Q: What does r²SCAN give for BaCaGaGeN [No. 11]?
A: The mean Bader basin volume V_Bader of Ba is 27.0 Å^3, the mean Bader basin volume V_Bader of Ca is 15.0 Å^3, the mean Bader basin volume V_Bader of Ga is 18.7 Å^3, the mean Bader basin volume V_Bader of Ge is 36.3 Å^3 and the mean Bader basin volume V_Bader of N is 19.1 Å^3.

Q: What does r²SCAN give for CaYPtCu [No. 216]?
A: The mean Bader basin volume V_Bader of Ca is 12.9 Å^3, the mean Bader basin volume V_Bader of Y is 15.8 Å^3, the mean Bader basin volume V_Bader of Pt is 32.0 Å^3 and the mean Bader basin volume V_Bader of Cu is 22.6 Å^3.

Task: estimate the r2SCAN+U result for TlPu2Br6 [No. 162].
Answer: mean Bader basin volume V_Bader of Tl 35.1 Å^3, mean Bader basin volume V_Bader of Pu 23.3 Å^3 and mean Bader basin volume V_Bader of Br 43.4 Å^3

Task: estimate the r2SCAN+rVV10 result for FrGdCdTe3 [Cmcm].
Answer: mean Bader basin volume V_Bader of Fr 44.1 Å^3, mean Bader basin volume V_Bader of Gd 18.9 Å^3, mean Bader basin volume V_Bader of Cd 22.4 Å^3 and mean Bader basin volume V_Bader of Te 47.8 Å^3

Q: What does r²SCAN give for MnPt8Zn2 [No. 12]?
A: The mean Bader basin volume V_Bader of Mn is 9.7 Å^3, the mean Bader basin volume V_Bader of Pt is 16.7 Å^3 and the mean Bader basin volume V_Bader of Zn is 10.0 Å^3.

Q: What does r2SCAN+rVV10 give for Co3PtTe8 [No. 12]?
A: The mean Bader basin volume V_Bader of Co is 12.3 Å^3, the mean Bader basin volume V_Bader of Pt is 20.6 Å^3 and the mean Bader basin volume V_Bader of Te is 27.6 Å^3.

Q: What does r²SCAN give for HfRuGa2 [P21/m]?
A: The mean Bader basin volume V_Bader of Hf is 14.4 Å^3, the mean Bader basin volume V_Bader of Ru is 19.6 Å^3 and the mean Bader basin volume V_Bader of Ga is 15.4 Å^3.

Task: estimate the r2SCAN+U result for Ba2MnO3 [No. 15].
Answer: mean Bader basin volume V_Bader of Ba 23.9 Å^3, mean Bader basin volume V_Bader of Mn 11.8 Å^3 and mean Bader basin volume V_Bader of O 15.8 Å^3

Q: What does r²SCAN give for LaPdSn2 [P21/m]?
A: The mean Bader basin volume V_Bader of La is 24.4 Å^3, the mean Bader basin volume V_Bader of Pd is 22.9 Å^3 and the mean Bader basin volume V_Bader of Sn is 27.1 Å^3.

Task: estimate the r2SCAN+rVV10 result for Bi7IrBr12 [No. 166].
Answer: mean Bader basin volume V_Bader of Bi 25.8 Å^3, mean Bader basin volume V_Bader of Ir 25.1 Å^3 and mean Bader basin volume V_Bader of Br 38.1 Å^3

Task: estimate the r²SCAN result for Ba3Au4Ga4 [No. 71].
Answer: mean Bader basin volume V_Bader of Ba 27.0 Å^3, mean Bader basin volume V_Bader of Au 30.2 Å^3 and mean Bader basin volume V_Bader of Ga 20.6 Å^3

Q: What does r2SCAN+rVV10 give for NbRuTe [No. 166]?
A: The mean Bader basin volume V_Bader of Ru is 21.2 Å^3, the mean Bader basin volume V_Bader of Nb is 14.7 Å^3 and the mean Bader basin volume V_Bader of Te is 32.7 Å^3.

Task: estimate the r²SCAN result for Ca3Au5 [No. 189].
Answer: mean Bader basin volume V_Bader of Ca 13.4 Å^3 and mean Bader basin volume V_Bader of Au 28.4 Å^3

Q: What does r2SCAN+rVV10 give for Na2ThSnTe4 [No. 10]?
A: The mean Bader basin volume V_Bader of Na is 10.3 Å^3, the mean Bader basin volume V_Bader of Th is 24.2 Å^3, the mean Bader basin volume V_Bader of Sn is 25.4 Å^3 and the mean Bader basin volume V_Bader of Te is 48.0 Å^3.

Task: estimate the r²SCAN result for La2Fe2Si2B [No. 12].
Answer: mean Bader basin volume V_Bader of La 22.0 Å^3, mean Bader basin volume V_Bader of Fe 14.8 Å^3, mean Bader basin volume V_Bader of Si 21.5 Å^3 and mean Bader basin volume V_Bader of B 13.6 Å^3

Q: What does r²SCAN give for ordered Ba0.5Sr0.5NbO3 [No. 123]?
A: The mean Bader basin volume V_Bader of Ba is 21.3 Å^3, the mean Bader basin volume V_Bader of Sr is 16.5 Å^3, the mean Bader basin volume V_Bader of Nb is 9.8 Å^3 and the mean Bader basin volume V_Bader of O is 12.8 Å^3.

Task: estimate the r²SCAN result for PdCuAuIn [No. 216].
Answer: mean Bader basin volume V_Bader of Pd 17.4 Å^3, mean Bader basin volume V_Bader of Cu 12.2 Å^3, mean Bader basin volume V_Bader of Au 19.9 Å^3 and mean Bader basin volume V_Bader of In 14.8 Å^3

Q: What does r2SCAN+rVV10 give for RbTl2CeI8 [No. 2]?
A: The mean Bader basin volume V_Bader of Rb is 32.2 Å^3, the mean Bader basin volume V_Bader of Tl is 31.8 Å^3, the mean Bader basin volume V_Bader of Ce is 20.6 Å^3 and the mean Bader basin volume V_Bader of I is 47.7 Å^3.

Task: estimate the r2SCAN+U result for K2Co(H2P2O7)2·2H2O [No. 2].
Answer: mean Bader basin volume V_Bader of K 20.8 Å^3, mean Bader basin volume V_Bader of Co 9.2 Å^3, mean Bader basin volume V_Bader of H 1.5 Å^3, mean Bader basin volume V_Bader of P 2.9 Å^3 and mean Bader basin volume V_Bader of O 17.2 Å^3

Q: What does r²SCAN give for Pd2InSn [No. 59]?
A: The mean Bader basin volume V_Bader of Pd is 20.3 Å^3, the mean Bader basin volume V_Bader of In is 19.8 Å^3 and the mean Bader basin volume V_Bader of Sn is 20.3 Å^3.

Q: What does r2SCAN+rVV10 give for CoTe2 [No. 186]?
A: The mean Bader basin volume V_Bader of Co is 11.9 Å^3 and the mean Bader basin volume V_Bader of Te is 28.5 Å^3.

Q: What does r2SCAN+rVV10 give for C16H12Cl2O2 [No. 2]?
A: The mean Bader basin volume V_Bader of C is 9.1 Å^3, the mean Bader basin volume V_Bader of H is 6.1 Å^3, the mean Bader basin volume V_Bader of O is 16.7 Å^3 and the mean Bader basin volume V_Bader of Cl is 28.5 Å^3.

Task: estimate the r2SCAN+rVV10 result for NaAg2CeCl8 [No. 10].
Answer: mean Bader basin volume V_Bader of Na 8.7 Å^3, mean Bader basin volume V_Bader of Ag 18.1 Å^3, mean Bader basin volume V_Bader of Ce 17.8 Å^3 and mean Bader basin volume V_Bader of Cl 30.6 Å^3

Q: What does r²SCAN give for CrPt5Sb [P4/mmm]?
A: The mean Bader basin volume V_Bader of Cr is 9.6 Å^3, the mean Bader basin volume V_Bader of Pt is 18.2 Å^3 and the mean Bader basin volume V_Bader of Sb is 16.9 Å^3.